Calculated properties

Q: What does hybrid DFT (HSE06) give for Pb2HfTiO6 (space group I4mm)?
A: The magnetic moment per atom is 0.00 μB per atom.

Task: estimate the DFT (r2SCAN) result for Nb2Ru (space group P-3m1).
Answer: magnetic moment per atom 0.00 μB per atom

Q: What does r²SCAN+rVV10 give for Ba5Zn2 (space group C2/c)?
A: The magnetic moment per atom is 0.00 μB per atom.

Q: What does DFT (r2SCAN) give for Zr3Cu3O (space group Fd-3m)?
A: The magnetic moment per atom is 0.00 μB per atom.

Q: What does PBE0 give for lanthanum hafnate pyrochlore?
A: The magnetic moment per atom is 0.00 μB per atom.

Q: What does DFT (r2SCAN) give for Bi16TaNb15O64 (space group P1)?
A: The magnetic moment per atom is 0.00 μB per atom.

Q: What does DFT (r2SCAN) give for Ac2H3As3O9 (space group Pnma)?
A: The magnetic moment per atom is 0.00 μB per atom.

Q: What does r²SCAN+rVV10 give for Cs2AgIn3F12 (space group R-3m)?
A: The magnetic moment per atom is 0.00 μB per atom.

Q: What does r²SCAN+rVV10 give for K2Se (space group Pnma)?
A: The magnetic moment per atom is 0.00 μB per atom.

Q: What does DFT (r2SCAN) give for Sc4Sb3Te (space group Cmmm)?
A: The magnetic moment per atom is 0.00 μB per atom.

Q: What does hybrid DFT (HSE06) give for Sr5La6Nb4O24 (space group C2/c)?
A: The magnetic moment per atom is 0.00 μB per atom.

Q: What does DFT-PBEsol give for Ti7TaN8 (space group Fm-3m)?
A: The magnetic moment per atom is 0.00 μB per atom.